Calculations on a neutral Ti-site vacancy in intermetallic Hf$_2$Ti$_3$Rh in R$\bar{3}$m (24-atom cell, from the pure elements) with WC (remark: doubtful: it includes the strain energy of another functional's geometry) yield an E$_{form}$ of 2.49 eV. With PET-OMat-S (machine-learned potential), we obtain for neutral Li in an interstitial position in indium bromide (InBr) in Cmcm (24-atom cell, Br-rich) an E$_{form}$ of -0.71 eV. Calculations on neutral antisite Ag on the Mg sublattice in intermetallic Mg$_2$Ag$_5$Cu in Pbam (32-atom cell, from the pure elements) with r2SCAN yield an E$_{form}$ of 0.49 eV. With optB86b-vdW, we obtain for a neutral Se-site vacancy (site 5 of 8) in ZrSn$_4$S$_2$Se$_8$ in P3m1 (45-atom cell, from the pure elements) (remark: doubtful: it includes the strain energy of another functional's geometry) an E$_{form}$ of 1.19 eV. Calculations on a neutral Sc-site vacancy (next to 12 Ni and 4 Sc) in intermetallic Sc$_3$Ni$_8$In in P3m1 (36-atom cell, from the pure elements) with r2SCAN yield an E$_{form}$ of 2.60 eV. With rMS-RPBEl, we obtain for a neutral Ga-site vacancy (next to 4 Fe and 6 Ga) in intermetallic ZrFe$_5$Ga$_7$ in C2 (26-atom cell, from the pure elements) (remark: doubtful: it includes the strain energy of another functional's geometry) an E$_{form}$ of 1.54 eV. Calculations on a neutral Ru vacancy in RuNiGe4 in Fmmm (24-atom cell, from the pure elements) with r2SCAN+rVV10 yield an E$_{form}$ of 1.67 eV. With r2SCAN+SOC, we obtain for a neutral Ca-site vacancy (5-fold site) in intermetallic Ca$_4$AuAg$_2$ in R$\bar{3}$m (28-atom cell, from the pure elements) (remark: doubtful: it includes the strain energy of another functional's geometry) an E$_{form}$ of 1.39 eV. With SevenNet-0 (machine-learned potential), we obtain for a neutral O-site vacancy (site 2 of 3) in ordered Sn$_{0.25}$Ge$_{0.75}$O$_2$ in C2/m (36-atom cell, from the pure elements) an E$_{form}$ of 3.95 eV. Calculations on a neutral S-site vacancy in ordered Mg$_{0.5}$Zn$_{0.5}$S in P$\bar{4}$m2 (under +1.5% of biaxial strain in the (001) plane, 32-atom cell, from the pure elements) with GAM (remark: doubtful) yield an E$_{form}$ of 3.77 eV. With LDA, we obtain for neutral antisite Ag on the In sublattice in manganese silver indium selenide (MnAgIn$_2$Se$_4$) in I$\bar{4}$2m (32-atom cell, from the pure elements) (remark: doubtful: it includes the strain energy of another functional's geometry) an E$_{form}$ of 0.39 eV. Calculations on a neutral La vacancy in Ca3La2 in R-3m (35-atom cell, Ca-rich) with r2SCAN+SOC (remark: doubtful: it includes the strain energy of another functional's geometry) yield an E$_{form}$ of 1.84 eV. With SevenNet-l3i5 (machine-learned potential), we obtain for neutral antisite Se on the Ag sublattice in silver zinc gallium selenide (AgZnGaSe$_3$) in Cm (36-atom cell, from the pure elements) an E$_{form}$ of 1.06 eV. Calculations on a neutral Al-on-Ga antisite (site 1 of 2) in In3Ga2Al3N8 in Cmm2 (32-atom cell, from the pure elements) with PBEsol yield an E$_{form}$ of -1.68 eV. With vdW-DF-cx, we obtain for a neutral Si-site vacancy (next to 1 Co, 3 Ni and 6 Si) in titanium cobalt nickel silicide (Ti$_2$CoNi$_2$Si$_{10}$) in R$\bar{3}$m (45-atom cell, from the pure elements) (remark: doubtful: it includes the strain energy of another functional's geometry) an E$_{form}$ of 1.71 eV. Calculations on neutral He in an interstitial position in cadmium aluminum telluride (CdAl$_2$Te$_4$) in P$\bar{4}$2m (28-atom cell, from the pure elements) with r2SCAN yield an E$_{form}$ of 0.48 eV. With LDA, we obtain for a neutral Se-on-P antisite in a sheet of ZnPSeS2 (30-atom cell, from the pure elements) (remark: doubtful: it includes the strain energy of another functional's geometry) an E$_{form}$ of 1.58 eV. With PET-OMAD-S (machine-learned potential), we obtain for neutral antisite Se on the Ag sublattice (site 3 of 3) in silver tin selenide (Ag$_5$SnSe$_6$) in C2/m (36-atom cell, from the pure elements) an E$_{form}$ of 0.24 eV. With HSE06, we obtain for neutral Li in an interstitial position in BeB$_2$C$_2$ in Pmmn (40-atom cell, from the pure elements) (remark: doubtful: it includes the strain energy of another functional's geometry) an E$_{form}$ of 0.28 eV. Calculations on a neutral Mg-site vacancy in intermetallic BaCa$_6$Mg$_2$ in P4/mmm (36-atom cell, from the pure elements) with optPBE-vdW (remark: doubtful: it includes the strain energy of another functional's geometry) yield an E$_{form}$ of 0.42 eV. Calculations on neutral antisite In on the Y sublattice in intermetallic LaY$_2$ScIn$_4$ in R$\bar{3}$m (32-atom cell, from the pure elements) with PBEsol yield an E$_{form}$ of 0.43 eV. With SOGGA11, we obtain for a neutral Ge-site vacancy in yttrium rhodium germanide (YRhGe) in Pnma (24-atom cell, from the pure elements) (remark: doubtful: it includes the strain energy of another functional's geometry) an E$_{form}$ of 2.73 eV. With PBEsol, we obtain for a neutral Ta-site vacancy in intermetallic TaRuCo in P6$_3$/mmc (36-atom cell, from the pure elements) an E$_{form}$ of 2.75 eV. With PBEsol, we obtain for a neutral native Sb interstitial in HfZr$_3$Sb$_2$As$_2$ in P3m1 (32-atom cell, from the pure elements) an E$_{form}$ of 4.03 eV.